Relaxed structures from a DFT study of interstitial Li at the C core of the 90° Shockley partial in SiC (F-43m)

They can include metastable forms and reference structures, such as a clean host or a free molecule. Learned potentials proposed many of the starting structures, and made any amorphous part.

The defect in the dipole's cell (C288LiSi288, charge -3), relaxed in r2SCAN:
577
Lattice="15.0888 -15.1411 0.0158 16.9147 15.1411 -0.0209 0 0 12.3218" pbc="T T T"
C 15.72 -12.929 0.012
Si 17.466 -12.287 0.014
C 12.061 -10.42 0.012
C 17.399 -10.402 0.009
Si 13.839 -9.781 0.012
C 8.446 -7.888 0.015
C 13.821 -7.888 0.008
Si 15.604 -7.256 0.008
C 15.633 -5.372 0.008
C 20.906 -5.402 0.006
Si 22.675 -4.806 0.016
Si 6.608 -4.7 0.011
Si 12.089 -4.718 0.003
Si 17.415 -4.739 0.006
C 22.694 -2.958 0.021
C 17.504 -2.856 0.008
C 27.847 -2.903 0.011
C 6.533 -2.806 0.007
C 12.189 -2.829 0.002
Si 2.886 -2.198 0.012
Si 14.023 -2.203 0.004
Si 19.291 -2.234 0.002
C 2.635 -0.31 0.034
C 14.281 -0.319 0.005
C 19.485 -0.348 0.007
Si 21.302 0.2 0.001
Si 0.829 0.319 0.007
Si 16.077 0.318 -0.003
Si 27.575 0.257 0.007
Si 6.063 0.36 0.018
C 16.279 2.208 0
C 27.275 2.161 0.006
Si 18.079 2.836 0
Si 29.048 2.822 -0.002
Si 12.833 2.896 0
C 18.161 4.732 -0.001
C 23.555 4.684 0.019
C 12.874 4.764 0.002
Si 25.363 5.325 0.005
Si 14.638 5.376 0
Si 19.955 5.351 0.004
C 9.345 7.245 -0.009
C 14.643 7.256 0
C 19.974 7.251 -0.001
Si 11.109 7.863 0.01
Si 16.408 7.887 -0.004
Si 21.763 7.884 0.003
C 11.083 9.725 0.029
C 16.372 9.775 -0.007
C 21.739 9.787 -0.006
Si 12.828 10.373 0.002
Si 18.136 10.407 -0.009
C 18.043 12.297 -0.015
Si 14.474 12.919 -0.012
Si 24.432 -2.329 0.083
Si 10.917 0.493 0.139
Si 23.567 2.773 0.08
C 24.529 -0.515 0.225
Si 8.823 0.501 1.167
C 20.038 -10.368 1.531
Si 16.51 -9.771 1.549
C 11.131 -7.893 1.548
C 16.49 -7.889 1.547
C 21.78 -7.883 1.537
Si 18.258 -7.251 1.544
Si 23.553 -7.287 1.546
C 12.96 -5.358 1.55
C 18.279 -5.375 1.546
C 7.553 -5.303 1.547
Si 20.052 -4.759 1.546
Si 9.37 -4.666 1.511
Si 14.762 -4.732 1.548
C 20.119 -2.882 1.546
C 9.409 -2.739 1.451
Si 11.336 -2.155 1.527
C 22.076 -0.403 1.538
C 26.871 -0.442 1.51
Si 18.682 0.308 1.544
Si 30.209 0.306 1.528
C 3.271 2.227 1.536
C 13.652 2.218 1.542
C 18.951 2.199 1.539
C 8.456 2.318 1.467
Si 15.431 2.846 1.542
Si 20.79 2.797 1.54
Si 4.992 2.904 1.518
Si 10.21 2.946 1.525
C 15.503 4.737 1.54
C 20.851 4.706 1.54
C 26.252 4.654 1.541
C 10.227 4.796 1.536
Si 6.705 5.404 1.508
Si 11.998 5.383 1.54
Si 17.282 5.365 1.539
C 11.995 7.247 1.546
C 22.671 7.249 1.545
C 17.299 7.259 1.537
Si 13.756 7.877 1.54
Si 19.078 7.888 1.538
C 13.723 9.752 1.539
C 19.05 9.786 1.534
Si 15.47 10.399 1.533
Si 20.829 10.428 1.533
C 15.386 12.282 1.525
Si 17.122 12.93 1.526
C 16.924 14.82 1.525
C 13.068 -12.937 1.552
Si 14.824 -12.297 1.554
C 14.746 -10.408 1.551
Si 11.136 -9.81 1.553
Si 12.928 -7.256 1.551
Si 7.549 -7.237 1.557
C 23.545 -5.443 1.551
Si 25.29 -4.798 1.596
C 25.25 -2.937 1.649
C 3.836 -2.815 1.556
C 14.861 -2.844 1.553
Si 21.892 -2.289 1.553
Si 26.968 -2.253 1.561
Si 16.67 -2.207 1.551
Si 5.621 -2.147 1.569
C 5.351 -0.258 1.615
C 11.756 -0.301 1.592
C 16.882 -0.321 1.552
Si 3.497 0.342 1.566
Si 13.499 0.325 1.564
C 24.396 2.093 1.633
Si 26.29 2.697 1.559
Si 22.657 5.326 1.564
Si 23.888 0.209 1.753
C 9.097 -0.28 2.893
Si 8.605 -2.11 3.023
Si 27.553 0.271 3.01
Si 7.588 2.948 3.016
C 7.588 4.802 3.042
C 15.729 -12.927 3.094
Si 17.475 -12.286 3.095
C 12.066 -10.417 3.092
C 17.404 -10.403 3.089
Si 13.843 -9.778 3.09
Si 19.156 -9.758 3.082
C 8.445 -7.889 3.094
C 13.826 -7.887 3.088
C 19.134 -7.888 3.083
Si 15.607 -7.254 3.087
Si 20.898 -7.271 3.079
Si 10.24 -7.234 3.084
C 15.639 -5.368 3.087
C 20.902 -5.418 3.083
C 10.257 -5.309 3.072
Si 22.67 -4.843 3.085
Si 12.078 -4.708 3.089
Si 17.422 -4.733 3.086
Si 6.659 -4.642 3.093
C 22.673 -3.023 3.082
C 17.518 -2.851 3.087
C 27.865 -2.906 3.093
C 12.156 -2.81 3.099
C 6.651 -2.674 3.093
Si 2.881 -2.2 3.09
Si 14.014 -2.194 3.097
Si 19.305 -2.224 3.085
C 2.647 -0.308 3.091
C 14.278 -0.313 3.122
C 19.509 -0.337 3.082
C 29.402 -0.328 3.072
Si 0.848 0.321 3.079
Si 10.871 0.346 3.092
Si 16.074 0.32 3.104
Si 21.309 0.259 3.051
C 11.021 2.239 3.06
C 16.283 2.212 3.084
C 21.657 2.152 3.097
C 27.286 2.172 3.079
C 5.831 2.351 3.07
Si 18.084 2.842 3.08
Si 29.056 2.826 3.069
Si 12.798 2.853 3.076
C 12.855 4.736 3.079
C 18.164 4.738 3.079
C 23.553 4.673 3.115
Si 25.358 5.32 3.081
Si 9.352 5.402 3.071
Si 14.628 5.363 3.079
Si 19.961 5.355 3.08
C 14.638 7.245 3.078
C 9.345 7.254 3.078
C 19.983 7.263 3.077
Si 11.113 7.86 3.087
Si 16.405 7.882 3.077
Si 21.776 7.902 3.08
C 11.094 9.716 3.101
C 16.371 9.77 3.073
C 21.769 9.827 3.073
Si 12.837 10.37 3.083
Si 18.134 10.404 3.073
C 18.041 12.294 3.067
Si 14.485 12.922 3.064
Si 24.358 -2.335 3.218
Si 6.027 0.5 3.217
Si 23.541 2.738 3.164
C 23.862 -0.515 3.663
Si 8.118 0.509 4.252
C 22.317 -0.502 4.41
C 26.804 -0.377 4.541
C 13.067 -12.934 4.635
Si 14.827 -12.296 4.635
C 14.747 -10.407 4.632
C 20.038 -10.363 4.632
Si 11.157 -9.78 4.63
Si 16.512 -9.77 4.629
C 11.143 -7.875 4.624
C 16.492 -7.886 4.627
C 21.783 -7.879 4.62
Si 23.553 -7.279 4.633
Si 7.548 -7.235 4.634
Si 12.936 -7.248 4.625
Si 18.261 -7.249 4.624
C 12.968 -5.355 4.624
C 18.285 -5.374 4.625
C 23.55 -5.428 4.637
C 7.553 -5.305 4.632
Si 20.059 -4.761 4.622
Si 9.367 -4.668 4.622
Si 14.77 -4.729 4.628
C 20.133 -2.89 4.622
C 3.819 -2.833 4.625
C 14.876 -2.845 4.628
C 9.402 -2.74 4.621
Si 21.911 -2.327 4.605
Si 26.981 -2.268 4.612
Si 16.685 -2.203 4.626
Si 5.586 -2.148 4.63
C 16.919 -0.319 4.632
Si 18.718 0.315 4.62
Si 30.222 0.312 4.603
C 3.266 2.228 4.626
C 13.639 2.223 4.623
C 18.948 2.207 4.622
C 8.446 2.321 4.551
Si 15.427 2.847 4.621
Si 20.775 2.818 4.619
Si 26.361 2.806 4.627
Si 4.989 2.911 4.622
Si 10.204 2.901 4.599
C 15.5 4.737 4.62
C 20.845 4.721 4.623
C 26.289 4.713 4.619
C 10.223 4.768 4.607
Si 22.652 5.339 4.633
Si 6.707 5.403 4.594
Si 11.993 5.372 4.619
Si 17.282 5.364 4.619
C 11.994 7.238 4.624
C 17.297 7.257 4.618
C 22.669 7.258 4.622
Si 13.756 7.868 4.619
Si 19.077 7.883 4.618
C 13.728 9.739 4.617
C 19.047 9.778 4.613
Si 15.473 10.395 4.614
Si 20.824 10.419 4.612
C 15.392 12.281 4.606
Si 17.13 12.93 4.609
C 16.944 14.823 4.608
Si 25.308 -4.818 4.658
C 25.29 -2.969 4.691
Si 11.293 -2.156 4.655
C 5.178 -0.284 4.684
C 11.567 -0.27 4.698
Si 3.436 0.334 4.651
Si 13.428 0.339 4.651
C 24.577 2.138 4.703
Si 25.036 0.248 4.863
C 7.834 -0.284 5.962
Si 8.329 -2.14 6.096
C 19.624 -0.337 6.108
C 29.395 -0.339 6.138
Si 21.509 0.256 6.052
Si 27.593 0.259 6.081
C 21.697 2.158 6.131
C 5.883 2.256 6.147
Si 7.598 2.934 6.104
C 7.586 4.791 6.128
Si 9.353 5.389 6.147
Si 14.486 12.906 6.142
C 15.727 -12.926 6.179
Si 17.471 -12.283 6.177
C 12.065 -10.414 6.172
C 17.404 -10.396 6.171
Si 13.844 -9.776 6.172
Si 19.155 -9.738 6.164
C 8.447 -7.881 6.175
C 13.826 -7.884 6.169
C 19.141 -7.868 6.164
Si 15.61 -7.251 6.168
Si 10.244 -7.241 6.164
Si 20.91 -7.249 6.161
C 15.643 -5.365 6.168
C 20.929 -5.379 6.165
C 10.272 -5.331 6.152
Si 22.703 -4.781 6.176
Si 6.608 -4.698 6.171
Si 12.09 -4.715 6.164
Si 17.428 -4.73 6.166
C 22.759 -2.903 6.173
C 27.863 -2.92 6.154
C 6.533 -2.805 6.168
C 12.19 -2.827 6.163
C 17.532 -2.845 6.164
Si 2.889 -2.198 6.177
Si 14.025 -2.2 6.166
Si 19.331 -2.218 6.155
C 2.644 -0.31 6.204
C 14.282 -0.315 6.167
Si 0.844 0.321 6.181
Si 16.078 0.324 6.157
Si 6.064 0.36 6.179
C 16.281 2.214 6.162
C 27.289 2.159 6.161
C 11.076 2.343 6.155
Si 18.084 2.842 6.159
Si 23.555 2.763 6.179
Si 29.06 2.83 6.157
Si 12.831 2.897 6.161
C 18.161 4.736 6.162
C 23.556 4.689 6.168
C 12.873 4.765 6.162
Si 19.957 5.349 6.163
Si 25.36 5.334 6.157
Si 14.637 5.377 6.162
C 9.345 7.244 6.155
C 14.643 7.255 6.162
C 19.975 7.251 6.161
Si 11.113 7.85 6.166
Si 16.408 7.886 6.159
Si 21.762 7.888 6.16
C 11.092 9.706 6.18
C 16.374 9.773 6.156
C 21.738 9.79 6.154
Si 12.837 10.355 6.153
Si 18.138 10.406 6.154
C 18.047 12.295 6.152
Si 24.536 -2.325 6.28
Si 10.915 0.494 6.302
C 25.079 -0.504 6.636
Si 8.823 0.502 7.329
C 26.612 -0.499 7.454
C 9.41 -2.737 7.612
C 22.181 -0.379 7.648
C 8.455 2.318 7.629
C 13.066 -12.937 7.713
Si 14.825 -12.296 7.716
C 14.746 -10.407 7.712
C 20.039 -10.366 7.693
Si 11.139 -9.803 7.711
Si 16.512 -9.768 7.711
C 11.134 -7.888 7.707
C 16.494 -7.885 7.708
C 21.78 -7.88 7.698
Si 12.931 -7.253 7.71
Si 23.549 -7.286 7.709
Si 7.55 -7.232 7.715
Si 18.263 -7.245 7.705
C 12.964 -5.356 7.709
C 18.291 -5.367 7.705
C 23.543 -5.439 7.716
C 7.554 -5.3 7.708
Si 9.371 -4.664 7.671
Si 14.767 -4.729 7.707
Si 20.067 -4.745 7.706
C 20.15 -2.866 7.7
C 3.837 -2.816 7.719
C 14.87 -2.841 7.709
Si 21.934 -2.263 7.707
Si 26.971 -2.333 7.693
Si 11.336 -2.154 7.687
Si 16.684 -2.204 7.702
Si 5.622 -2.147 7.732
C 16.918 -0.319 7.686
Si 3.502 0.343 7.732
Si 13.499 0.327 7.723
Si 18.74 0.307 7.658
Si 30.192 0.309 7.684
C 24.405 2.131 7.747
C 3.274 2.229 7.699
C 13.651 2.221 7.703
C 18.968 2.198 7.693
Si 26.287 2.729 7.694
Si 15.431 2.849 7.703
Si 20.806 2.789 7.694
Si 4.993 2.906 7.68
Si 10.209 2.945 7.686
C 15.502 4.739 7.703
C 20.858 4.702 7.702
C 26.256 4.67 7.693
C 10.227 4.795 7.698
Si 22.659 5.337 7.706
Si 6.705 5.406 7.669
Si 11.998 5.381 7.702
Si 17.283 5.366 7.702
C 11.995 7.243 7.708
C 17.299 7.259 7.7
C 22.672 7.256 7.701
Si 13.755 7.874 7.703
Si 19.079 7.887 7.699
C 13.721 9.75 7.703
C 19.051 9.785 7.697
Si 15.47 10.395 7.696
Si 20.83 10.427 7.696
C 15.383 12.279 7.687
Si 17.121 12.928 7.689
C 16.91 14.82 7.687
Si 25.301 -4.848 7.754
C 25.283 -3.025 7.807
C 5.354 -0.258 7.778
C 11.756 -0.3 7.753
Si 23.988 0.244 7.891
C 9.097 -0.28 9.055
Si 27.408 0.249 9.137
C 12.055 -10.427 9.25
Si 19.156 -9.756 9.243
C 13.823 -7.892 9.248
C 19.135 -7.885 9.245
Si 15.605 -7.257 9.247
Si 20.9 -7.263 9.241
Si 10.243 -7.23 9.245
C 15.638 -5.371 9.246
C 20.906 -5.405 9.247
C 10.259 -5.307 9.232
Si 12.08 -4.707 9.248
Si 17.422 -4.735 9.245
C 17.519 -2.854 9.241
Si 19.308 -2.231 9.24
Si 8.605 -2.11 9.184
C 19.506 -0.343 9.209
C 29.3 -0.337 9.179
Si 21.317 0.205 9.194
Si 0.84 0.321 9.238
Si 16.091 0.317 9.246
C 11.021 2.239 9.222
C 16.288 2.209 9.239
C 27.247 2.155 9.218
C 5.832 2.351 9.232
Si 18.089 2.835 9.234
Si 29.038 2.811 9.224
Si 7.588 2.948 9.177
Si 12.798 2.853 9.238
C 12.854 4.737 9.242
C 18.167 4.733 9.238
C 7.587 4.802 9.203
Si 25.368 5.335 9.239
Si 9.351 5.401 9.232
Si 14.628 5.364 9.242
Si 19.963 5.353 9.239
C 14.636 7.247 9.243
C 9.343 7.252 9.239
C 19.985 7.261 9.238
Si 16.404 7.881 9.24
Si 21.777 7.901 9.24
C 16.368 9.77 9.237
C 21.77 9.825 9.235
Si 12.828 10.365 9.247
Si 18.132 10.404 9.234
C 18.038 12.293 9.228
Si 14.469 12.917 9.219
C 15.727 -12.927 9.255
Si 17.474 -12.285 9.257
C 17.403 -10.402 9.25
Si 13.837 -9.785 9.251
C 8.449 -7.882 9.254
Si 22.672 -4.812 9.252
Si 6.66 -4.642 9.255
C 22.689 -2.973 9.252
C 27.848 -2.897 9.256
C 12.159 -2.809 9.258
C 6.652 -2.675 9.255
Si 24.412 -2.329 9.338
Si 2.878 -2.2 9.252
Si 14.018 -2.193 9.252
C 2.642 -0.308 9.251
C 14.289 -0.314 9.273
Si 10.873 0.347 9.253
C 21.683 2.142 9.267
Si 23.576 2.815 9.258
C 23.558 4.707 9.264
Si 11.113 7.85 9.254
C 11.094 9.699 9.272
Si 6.029 0.501 9.38
C 24.32 -0.509 9.479
Si 8.118 0.509 10.414
Si 30.166 0.306 10.744
C 8.447 2.321 10.712
C 16.911 14.823 10.748
C 13.047 -12.941 10.786
Si 14.814 -12.304 10.792
C 14.739 -10.413 10.792
C 20.036 -10.364 10.792
Si 11.153 -9.787 10.793
Si 16.506 -9.775 10.79
C 11.14 -7.88 10.785
C 16.485 -7.893 10.788
C 21.78 -7.881 10.78
Si 12.933 -7.252 10.786
Si 18.253 -7.256 10.785
Si 23.549 -7.278 10.792
Si 7.55 -7.236 10.797
C 12.965 -5.359 10.784
C 18.272 -5.385 10.786
C 23.54 -5.428 10.798
C 7.554 -5.306 10.794
Si 20.042 -4.769 10.786
Si 25.297 -4.815 10.823
Si 9.368 -4.669 10.783
Si 14.767 -4.732 10.787
C 20.101 -2.91 10.787
C 3.818 -2.834 10.785
C 14.872 -2.848 10.786
C 9.403 -2.74 10.781
Si 21.874 -2.315 10.791
Si 26.959 -2.266 10.803
Si 11.295 -2.157 10.815
Si 16.679 -2.209 10.781
Si 5.585 -2.149 10.79
C 21.936 -0.512 10.761
C 26.813 -0.378 10.764
C 5.176 -0.285 10.844
C 16.912 -0.324 10.783
Si 3.434 0.333 10.81
Si 13.436 0.337 10.807
Si 18.706 0.302 10.772
Li 22.821 1.159 10.762
C 24.552 2.147 10.85
C 3.264 2.227 10.786
C 13.641 2.221 10.782
C 18.946 2.197 10.78
Si 15.429 2.843 10.779
Si 20.759 2.82 10.784
Si 26.348 2.793 10.792
Si 4.988 2.91 10.783
Si 10.204 2.901 10.76
C 15.501 4.734 10.78
C 20.847 4.718 10.785
C 26.282 4.703 10.779
C 10.223 4.768 10.768
Si 22.652 5.338 10.799
Si 6.705 5.402 10.754
Si 11.993 5.373 10.784
Si 17.283 5.361 10.778
C 11.993 7.239 10.792
C 17.298 7.255 10.778
C 22.67 7.255 10.786
Si 13.753 7.873 10.784
Si 19.077 7.882 10.778
C 13.72 9.748 10.784
C 19.046 9.778 10.773
Si 15.467 10.399 10.775
Si 20.824 10.418 10.773
C 15.378 12.287 10.765
Si 17.118 12.931 10.765
C 25.269 -2.972 10.855
C 11.573 -0.271 10.856
Si 25.021 0.206 10.956
C 7.834 -0.285 12.123
Si 19.151 -9.745 12.325
C 19.132 -7.878 12.325
Si 20.9 -7.261 12.322
Si 10.243 -7.246 12.326
C 10.27 -5.334 12.313
Si 8.329 -2.141 12.256
C 29.403 -0.332 12.3
C 21.675 2.134 12.303
C 5.883 2.256 12.307
C 11.078 2.342 12.315
Si 7.598 2.934 12.264
C 7.586 4.79 12.288
Si 9.353 5.391 12.306
